DFT results

r²SCAN predicts that In_As near the HfO2/In-terminated InAs(001) interface (InAs side of interface 1 (upper cation-terminated (001) face, against HfO2), 8.2 Å deep, coordinated by 4 In) (remark: one site in one model; one charge is only metastable; the same calculation in HSE06 missed its lab check) has a transition level above valence band of InAs (+1/0) of 0.07 eV, a transition level above valence band of InAs (0/-1) of 0.37 eV and a transition level above valence band of InAs (-1/-2) of 0.70 eV.
TASK gives an As vacancy near the interface of Al2O3 on In-terminated InAs(001) (5.1 Å into the InAs from interface 1, the upper cation-terminated (001) face of InAs against Al2O3, at a site bonded to 4 In) (remark: one site in one model; a metastable level in HSE06; the same calculation in HSE06 missed its lab check) a transition level above valence band of InAs (+1/0) of 0.57 eV and a transition level above valence band of InAs (0/-1) of 0.51 eV.